Simulation summary

Within WC, a neutral Pb-on-Ru antisite in PbRu2O6 (P-31m) (27-atom cell, from the pure elements) (remark: doubtful) is found to have an E_f of 1.56 eV.
Within PBEsol+DMFT, an Au-for-Pt substitution (AuPt) in HfCoPt2 (P4/mmm) (with 12.5% gold) is found to have a highest long-lived on-site d-electron moment in the paramagnetic (PM) phase of 0.446 Bohr magnetons and a maximum short-time (τ = 0) d-shell moment of 1.463 Bohr magnetons.
Within r²SCAN+D3(BJ), a Cd-for-Ga substitution (CdGa) in Sc3GaCN (P-3m1) (sublattice concentration 1/6) is found to have a N(E) within ~0.4 eV of EF of 0.521 states/eV per atom.
Within HSEsol, Ag2CdGeSeTe3 (Cm) is found to have a calculated direct band gap of 0.471 eV.